Computed values

1. Al1 Mg1 in R-3m, (10-10) slab, slab thickness = 5.3 Å: EAM (force field) surface energy 0.8 J/m²
2. beta-cuprous chloride, (10-10) slab, slab thickness = 6.4 Å: DFT (PBEsol) surface energy 0.1 J/m²
3. Co2NiSi6 in Immm, (100) surface, 5.6 Å film: DFT (PBEsol) surface energy 1.9 J/m²
4. RuNiGe2 in Pmc21, (010) surface, 12.3 Å film: DFT (PBEsol) surface energy 2.7 J/m²
5. Ge1 O4 Si1 in I4$_{1}$md, (110) slab, slab thickness = 8.6 Å: SCAN (remark: doubtful: it includes the strain energy of another functional's geometry) surface energy 1.3 J/m²
6. Cu2 Ge2 Sr1 in I4/mmm, (100) slab, slab thickness = 6.3 Å: SevenNet-l3i5 (machine-learned potential) surface energy 0.8 J/m²
7. Fe3Ni2 in Fmmm, (010) surface, 7.5 Å film: EAM (force field) surface energy 1.6 J/m²
8. Ag1 As1 Bi1 I1 in R3m, (11-20) slab, slab thickness = 8.3 Å: PBE+D3(BJ) (remark: doubtful: it includes the strain energy of another functional's geometry) surface energy 0.5 J/m²